Simulation summary

An ordered monolayer of the carboxylic acid C7HF5O2 (R-COOH → RCOO* + ½ H2, R = pentafluorophenyl) on bare RuAl(110) was studied in BEEF-vdW on rev-vdW-DF2 geometries (remark: not checked against measurements; r2SCAN+rVV10's magnetism here may be an artefact; a small difference, which magnifies errors), where its incremental reaction energy per added molecule (2.66 → 3.19 nm⁻², negative if exothermic) equals -2.2 eV and its incremental reaction energy per added molecule (3.19 → 3.99 nm⁻², negative if exothermic) equals -1.9 eV.